Calculated properties

formula	method	remark	work of separation W_sep [J/m²]
BaPd(010) on top of ε-GaSe(0001)	r2SCAN+rVV10	this method failed a lab check: work of separation	0.53